ωB97M(2) with measured sublimation enthalpies and rev-vdW-DF2's formation energy of the solid run on the reaction Co(acac)3(g) + 2 SiH2I2(g) → CoSi2(s) + 3 CH3CCH(g) + 6 CO(g) + 9/2 H2(g) + 4 HI(g), acac: acetylacetonate (remark: the same calculation in ωB97M-V missed its lab check) finished: ΔH_rxn(298 K) = 12.60 eV
ωB97M-V with measured sublimation enthalpies run on the reaction Ir(hfac)(CO)2(g) + O2(g) → Ir(s) + CF3CHO(g) + 3/2 CF2O(g) + 7/2 CO(g), hfac: hexafluoroacetylacetonate (remark: this method missed its lab check) finished: ΔH_rxn(298 K) = -1.99 eV
ωB97M(2) with measured sublimation enthalpies run on the reaction WCl6(g) + 3/2 CH3OH(g) → W(s) + 3/2 CO(g) + 6 HCl(g) (remark: the same calculation in ωB97M-V missed its lab check) finished: ΔH_rxn(298 K) = 1.73 eV
ωB97M-V with measured sublimation enthalpies and rev-vdW-DF2's formation energy of the solid run on reaction Ni(Me-amd)2(g) + 11 AlH(CH3)2(g) → NiAl3(s) + 2 Al(Me-amd)(CH3)2(g) + 6 Al(CH3)3(g) + 11/2 H2(g), Me-amd: N,N'-dimethylacetamidinate (remark: this method missed its lab check) finished: ΔH_rxn(298 K) = -10.51 eV
ωB97M(2) with measured sublimation enthalpies run on reaction Rh(CH2CHCHCH2)Cp(g) + 1/2 CH3OH(g) → Rh(s) + CpH(g) + CH2CHCHCH2(g) + 1/2 HCHO(g) (remark: the same calculation in ωB97M-V missed its lab check) finished: ΔH_rxn(298 K) = 0.74 eV
ωB97M-V with measured sublimation enthalpies and rev-vdW-DF2's formation energy of the solid run on reaction TiCpCl3(g) + 7/6 Si3H8(g) → TiSi2(s) + 3/2 SiCl2(g) + 5/2 C2H4(g) + 13/6 H2(g) (remark: this method missed its lab check) finished: ΔH_rxn(298 K) = 1.29 eV
CCSD(T) with measured sublimation enthalpies and rev-vdW-DF2's formation energy of the solid run on reaction Ru(Me-amd)2(CO)2(g) + Al(CH3)3(g) → RuAl(s) + 7/2 C2H4(g) + 4 HCN(g) + 2 CO(g) + 9/2 H2(g), Me-amd: N,N'-dimethylacetamidinate finished: ΔH_rxn(298 K) = 7.07 eV
ωB97M(2) with measured sublimation enthalpies and rev-vdW-DF2's formation energy of the solid run on reaction Ni(EtCp)2(g) + 1/2 Si2H6(g) → NiSi(s) + 2 cyclo[C(CHCH3)CHCHCHCH](g) + 5/2 H2(g) (remark: the same calculation in ωB97M-V missed its lab check) finished: ΔH_rxn(298 K) = 1.18 eV
ωB97M(2) with measured sublimation enthalpies run on Co(CH2CHCH2)(CO)3 + O2 reaction Co(CH2CHCH2)(CO)3(g) + 9/2 O2(g) → Co(s) + 6 CO2(g) + 5/2 H2(g) (remark: the same calculation in ωB97M-V missed its lab check) finished: ΔH_rxn(298 K) = -17.59 eV
CCSD(T) with measured sublimation enthalpies run on Mo(C6H6)2(g) + 12 O2(g) → Mo(s) + 12 CO2(g) + 6 H2(g) finished: ΔH_rxn(298 K) = -51.95 eV
CCSD(T) with measured sublimation enthalpies run on the reaction Cu(hfac)(vtms)(g) + 8 O3(g) + 5/2 H2(g) → Cu(s) + vtms(g) + 5 CO2(g) + 8 O2(g) + 6 HF(g), hfac: hexafluoroacetylacetonate, vtms: vinyltrimethylsilane, SiC5H12 finished: ΔH_rxn(298 K) = -32.81 eV
ωB97M-V with measured sublimation enthalpies run on reaction Ru(PhEt)(chd)(g) + 37/2 O2(g) → Ru(s) + 14 CO2(g) + 9 H2O(g), PhEt: ethylbenzene, chd: 1,3-cyclohexadiene (remark: this method missed its lab check) finished: ΔH_rxn(298 K) = -80.27 eV
ωB97M(2) with measured sublimation enthalpies run on reaction Ni(CH2CHCH2)Cp(g) + 77/10 O2(g) → Ni(s) + 37/5 CO2(g) + 3/5 CO(g) + 5 H2(g) (remark: the same calculation in ωB97M-V missed its lab check) finished: ΔH_rxn(298 K) = -31.46 eV
CCSD(T) with measured sublimation enthalpies and rev-vdW-DF2's formation energy of the solid run on reaction Sc(Me-amd)Cp2(g) + 1/2 Si2H6(g) → ScSi(s) + 5/2 CpH(g) + 3/2 HCN(g) + 11/4 H2(g) + 1/4 N2(g), Me-amd: N,N'-dimethylacetamidinate finished: ΔH_rxn(298 K) = 5.07 eV
ωB97M-V with measured sublimation enthalpies and rev-vdW-DF2's formation energy of the solid run on reaction 2 Ni(dmap)2(g) + SiH2I2(g) → Ni2Si(s) + 2 Hdmap(g) + 2 CH3N(CH3)CH2C(CH3)O(g) + H2(g) + I2(g), Hdmap: 1-dimethylamino-2-propanol, dmap: 1-dimethylamino-2-propoxide (remark: this method missed its lab check) finished: ΔH_rxn(298 K) = -0.53 eV
CCSD(T) with measured sublimation enthalpies and rev-vdW-DF2's formation energy of the solid run on reaction 2 Ni(acac)2(g) + 7 Al(C2H5)3(g) → Ni2Al3(s) + 4 Al(C2H5)2(acac)(g) + 13 C2H4(g) + 13/2 H2(g), acac: acetylacetonate finished: ΔH_rxn(298 K) = -2.32 eV
CCSD(T) with measured sublimation enthalpies and rev-vdW-DF2's formation energy of the solid run on reaction WCl5(g) + 13/2 SiHCl3(g) → WSi2(s) + 9/2 SiCl4(g) + 13/2 HCl(g) finished: ΔH_rxn(298 K) = -0.23 eV
ωB97M(2) with measured sublimation enthalpies and rev-vdW-DF2's formation energy of the solid run on reaction 5 MoH2Cp2(g) + 6 SiH3Cl(g) → Mo5Si3(s) + 10 CpH(g) + 3 SiCl2(g) + 9 H2(g) (remark: the same calculation in ωB97M-V missed its lab check) finished: ΔH_rxn(298 K) = 2.14 eV
CCSD(T) with measured sublimation enthalpies and rev-vdW-DF2's formation energy of the solid run on reaction Ni(CH2CHCH2)Cp(g) + 3/2 Si2H6(g) → NiSi2(s) + CpH(g) + SiH3CH2CHCH2(g) + 5/2 H2(g) finished: ΔH_rxn(298 K) = -2.18 eV
ωB97M(2) with measured sublimation enthalpies and rev-vdW-DF2's formation energy of the solid run on net deposition reaction 5Ti(CH3)Cl3(g) + 24SiH2Cl2(g) = Ti5Si3(s) + 21SiHCl3(g) + 11H2(g) + 5CH4(g) (remark: the same calculation in ωB97M-V missed its lab check) finished: ΔH_rxn(298 K) = -7.39 eV
ωB97M(2) with measured sublimation enthalpies and rev-vdW-DF2's formation energy of the solid run on reaction 3 Mo(C6H6)2(g) + SiHCl3(g) + H2(g) → Mo3Si(s) + 6 C6H6(g) + 3 HCl(g) (remark: the same calculation in ωB97M-V missed its lab check) finished: ΔH_rxn(298 K) = -2.88 eV